First-principles data

Ag (#166) by PBEsol → electron-phonon resistivity at 300 K 2 uOhm cm; vs experiment: Ag (Fm-3m): resistivity 1.59 μΩ cm (bulk)